First-principles data

Compound	Symmetry	Case	Theory	Remark	Eb of interstitial Cl to the vacancy (no ZPE, Eb > 0 for attraction) [eV]	Vacancy trapping energy of interstitial chlorine with zero-point correction (positive when trapping is favorable) [eV]
Ag	Fm-3m	Cl trapped at a vacancy, Cl next to 12 Ag	DFT-r2SCAN	not checked against measurements	2.87	2.89